First-principles data

- amorphous InGaZnO₄ generated with a cooling rate of 270 K/ps, Zn atom (bonded to 5 O; to 6 O without the defect; 3.98 Å from the defect) at interstitial H (charge -1; as H on metal; nearest metals Zn at 1.7 Å, In at 1.9 Å, Zn at 2.6 Å, Ga at 2.8 Å and Ga at 3.0 Å): DFT-r2SCAN (remark: such values missed their lab check; a learned potential made the glass; usually not the lowest form at this charge) C_Q (e²qQ/h) of ⁶⁷Zn -18.8 MHz, EFG asymmetry parameter η 0.68